Calculated properties

Task: estimate the DFT (r2SCAN) result for Pb incorporated on the Sb sublattice (PbSb) (site 2 of 2) in a sheet of InSbSe (substituted fraction x = 1/12) (remark: doubtful).
Answer: electron affinity 4.79 eV

Task: estimate the r²SCAN+rVV10 result for a (11-20)-oriented surface of Ba2CdZnO2S2 (P3m1, no. 156) (6.1 Å thick).
Answer: electron affinity 2.13 eV

Task: estimate the vdW-DF-C09 result for a (110)-oriented surface of GaVO4 (gallium vanadate) (Cmcm, no. 63) (9.2 Å thick).
Answer: electron affinity 3.68 eV

Q: What does DFT (r2SCAN) give for a (100)-oriented surface of FrCuO2 (Cmcm, no. 63) (8.2 Å thick)?
A: The electron affinity is 2.88 eV.